Simulation summary

When orthorhombic Zn3SeTe2 [C222, #21] (-1.5% (001) biaxial strain) is calculated with HLE17, the computed min. direct gap is 0.975 eV. We ran DFT-HSE06 on monoclinic Y4Ta3NbO16 [C2, #5] (fixed Sc4Ta3NbO16 cell) and found that its computed min. direct gap is 5.005 eV. We ran r2SCANh on orthorhombic CN6O [Pnma, #62] (pressure: 4 GPa) and found that its computed min. direct gap is 4.386 eV and its median energy of optical excitations is 7.517 eV. We ran DFT-PBEsol on rhombohedral Na2ZrSeO6 [R-3, #148] (fixed Na2ZrTeO6 cell) and found that its computed min. direct gap is 1.147 eV. When monoclinic Cs4CdZnGe2 [C2/m, #12] is calculated with r2SCANh, the computed min. direct gap is 0.984 eV. When tetragonal BaSrTiS4 [I4mm, #107] (fixed BaSrZrS4 cell) is calculated with DFT-HSE06, the computed min. direct gap is 0.991 eV. When rhombohedral LaNi2TaO6 [R3, #146] is calculated with DFT-HSE06, the computed min. direct gap is 4.801 eV, the GH is 62.03 GPa, the polycrystalline Young's modulus (Hill) is 162.7 GPa, the C11 is 253.4 GPa, the C12 is 127.5 GPa and the C13 is 90.68 GPa. We ran DSH on tetragonal F [I4/m, #87] and found that its computed min. direct gap is 13.61 eV. We ran PBE0 on CsGeS3 [P-1] (on the lattice of CsSnS3) and found that its computed min. direct gap is 3.289 eV. When SiS2 [C2] is calculated with DFT-HSE06, the computed min. direct gap is 4.298 eV. When monoclinic BaPtP6 [C2/m, #12] is calculated with TASK, the computed min. direct gap is 1.011 eV. When rhombohedral CsBiSSe [R3m, #160] (+1.6% biaxial (0001) strain at constant perpendicular cell length) is calculated with DFT (LDA), the computed min. direct gap is 1.384 eV.